Simulation summary

1. bare β-Ga2O3(010), surface Ga atom (bonded to 4 O; 0.7 Å below the adsorbate-free surface's top heavy atom) beside reacted EtSH (split into C2H5S (on Ga) and H (on O)), coverage 0.73 per nm²: r2SCAN+rVV10 (remark: the surface is metastable, as it has a lower form; other products may be lower) distance from Ga to its nearest bonded O neighbour 1.80 Å, longest Ga–O bond length 2.12 Å
2. otherwise clean Si0.5Ge0.5(001)-(2×1) coherently strained to Si (−2.0% strain), reaction H* + H* → H2(g) (recombinative desorption) at neighbouring atoms of two dimers in one row (Si-H and Ge-H), surface supercell of 2.36 nm²: rev-vdW-DF2//r2SCAN+rVV10 (remark: not checked against measurements; includes a rearrangement after desorption; one random arrangement of the alloy) desorption energy of the gas-phase product -0.20 eV
3. the Σ29 (520)[001] symmetric tilt grain boundary in diamond-cubic Ge: r2SCAN (remark: not checked against measurements; may depend on the cell's size) work of separation (W_sep) 1.93 J/m2
4. BO adsorbed on Si-terminated CoSi2(111): optB88-vdW//rev-vdW-DF2 (remark: the same calculation in rev-vdW-DF2 missed its lab check) formation energy referenced to gas-phase BH3, H2O and H2 -1.86 eV